Computed values

Q: What does GGA-PBE give for Mo substituting for V in TiVSi4 (P21/m) (1 in 4)?
A: The ΔE_sub is 0.48 eV.